ωB97X-D3(BJ) predicts that the gas-phase protolysis RhF6 + PH3 → Rh(PH2)F5 + HF (remark: a species has a lower, rearranged form; a species is a high-lying quartet, not what would really form) has a Rh-P bond length in the first product (bond formed by the reaction) of 2.33 Å, a BO_Mayer(Rh–P) of the new bond in product 1 of 0.77 and a Hirshfeld atomic charge of rhodium in product 1 of 0.79 e.